Simulation summary

Q: What does LAK on r²SCAN geometries give for an In atom (neighbours O at 2.05, 2.07, 2.18, 2.19 and 2.32 Å; nearest metal Ga at 3.22 Å; 7.83 Å from the defect) at an O vacancy (charge +1; the missing O was bonded to 1 Ga and 2 Zn; nearest metals Ga at 1.8 Å, Zn at 1.9 Å, Zn at 2.2 Å, Zn at 3.2 Å and Zn at 3.5 Å) in InGaZnO₄ (amorphous, low density, 5.53 g/cm³) (remark: not checked against measurements; a learned potential made the glass; the isotropic part lacks core polarization; this form is never the stable one in HSE06)?
A: The isotropic hyperfine constant A_iso of ¹¹⁵In is 153 MHz, the ¹¹⁵In hyperfine coupling tensor principal component (smallest in magnitude) is 150 MHz, the ¹¹⁵In A-tensor principal value (middle by absolute value) is 150 MHz and the strongest principal hyperfine coupling to the indium-115 nucleus is 159 MHz.